Computed values

- bare Mo(110) slab, surface Mo atom (bonded to 10 Mo, and to 2 Cl and W of the adsorbate; 0.2 Å above the adsorbate-free surface's top heavy atom) beside reacted WCl6 (split into Cl2W (on Mo) and 4 × Cl (on Mo)), coverage 0.89 per nm²: r2SCAN on r2SCAN+rVV10 geometries (remark: other products may be lower) net Bader charge of the molybdenum atom in the ground state 0.30 e, Bader charge on core-ionised Mo, counting the hole's positive charge -0.13 e
- 2H-molybdenum disulfide (P63/mmc, no. 194), missing S atom paired with substitutional Ta on the Mo site (V(S)–Ta(Mo)), 2H polytype, at the measured lattice, charge -1: r2SCAN meta-GGA (remark: the vacancy's electrons may be shared out unevenly) average partial charge from Bader analysis of 2 molybdenum atoms 2.5 Å away from the defect center 1.01 e, average partial charge from Bader analysis of 2 sulfur atoms 2.5 Å away from the defect center -0.74 e, Bader charge of one S atom 2.6 Å from the defect center -0.75 e, average partial charge from Bader analysis of 2 sulfur atoms 3.3 Å away from the defect center -0.66 e, average partial charge from Bader analysis of 2 molybdenum atoms 3.4 Å away from the defect center 1.21 e, average partial charge from Bader analysis of 2 sulfur atoms 3.4 Å away from the defect center -0.71 e
- extra Mo atom in H-free amorphous silicon oxycarbide with 9% C, charge 0, mean over cells: r2SCAN meta-GGA (remark: the glass is a bond-switching model; charge or spin leaves the guest in some cells) Bader charge of Mo at the highest-energy point of the migration path 0.56 e, host strain energy at the saddle point of the hop 1.15 eV
- hydroxylated bixbyite Y2O3(111), with 3.1 bridging OH per nm², Mo atom (in ClMoO2; bonded to 2 O and Cl, and to 2 O of the surface) of reacted MoO2Cl2 (split into ClMoO2 (on O and Y) and Cl (on Y)), coverage 0.52 per nm²: r2SCAN on r2SCAN+rVV10 geometries (remark: other products may be lower; less sure, as electrons probably drifted into a level that the hole pulls down) Bader charge on core-ionised Mo, counting the hole's positive charge 2.28 e, screening electrons gained by the adsorbate with the core hole (Bader count, which overstates charge transfer) 0.64